DFT results

LaCdAsO (space group P4/nmm, #129) | AMSET without the carriers' screening of phonons (r2SCAN's bands fitted to HSE06's, with spin-orbit coupling) | fraction of hole scattering due to polar phonons in the pure crystal at 900 K: 96 % | AMSET p-type PF_best/PF_worst at 900 K and the optimal doping for the best axis: 48.4 | AMSET best-axis power factor S²σ at optimal hole doping at 900 K: 21.7 μW/(cm K²) | σ (p = 10¹⁹ cm⁻³, 900 K, AMSET): 11 S/cm | hole drift mobility μ computed using AMSET at a carrier density of 10¹⁹ cm⁻³ and 900 K: 7 cm²/Vs